Simulation summary

Compound  Symmetry  Method  Result
Ta$_2$WC$_2$  I4/mmm, no. 139  PBEsol  crystal density 15.54 g cm⁻³; energy relative to the most stable decomposition products 121 meV atom⁻¹; density of states at the Fermi level 0.30 per eV per atom
RbFeSiO$_4$  P31c, no. 159  r2SCAN+U  crystal density 3.44 g cm⁻³; energy relative to the most stable decomposition products -20 meV atom⁻¹